formula & space group & case & functional & remark & result \\
\hline
Sn$_{3}$Ba$_{2}$O$_{8}$ & C2/m & under biaxial strain of +0.75% in the (001) plane & SevenNet-l3i5 (machine-learned potential) & - & min. optical phonon freq. at Γ (imag. as negative) 92.59 cm^-1 \\
Ca$_{3}$SeTe$_{2}$ & P$\bar{3}$m1 & - & PBEsol & - & min. optical phonon freq. at Γ (imag. as negative) 75.17 cm^-1; mean high-frequency relative permittivity 6.669; direction-averaged n(0) 2.583; extraordinary minus ordinary refractive index -0.015 \\
Al$_{3}$PAs$_{2}$ & Imm2 & - & PBEsol & - & min. optical phonon freq. at Γ (imag. as negative) 91.72 cm^-1; mean κ$_{lat}$ (T = 300 K) 44.13 W/mK; average κ$_{L}$ at 300 K (isotopically pure) 44.13 W/mK; mean high-frequency relative permittivity 9.139; direction-averaged n(0) 3.023 \\
CsGaSe2 & C2 & - & PBEsol & - & min. optical phonon freq. at Γ (imag. as negative) 22.75 cm^-1; mean high-frequency relative permittivity 4.035; direction-averaged n(0) 2.009 \\
Cu$_{2}$CaAs$_{2}$ & P$\bar{3}$m1 & - & PBEsol & - & min. optical phonon freq. at Γ (imag. as negative) 48.14 cm^-1 \\
Ru$_{2}$MoMn$_{3}$ & P4/mmm & - & r2SCAN & doubtful & min. optical phonon freq. at Γ (imag. as negative) 119.5 cm^-1 \\
W$_{2}$SO$_{5}$ & P4mm & under biaxial strain of +1% in the (110) plane & MACE-MPA-0 (machine-learned potential) & doubtful: it relaxed to a cell whose proportions differ from the given one's by over 8% & min. optical phonon freq. at Γ (imag. as negative) -42.14 cm^-1 \\
AsNS$_{2}$F$_{6}$ & C2/m & - & rVV10 & - & min. optical phonon freq. at Γ (imag. as negative) 53.62 cm^-1 \\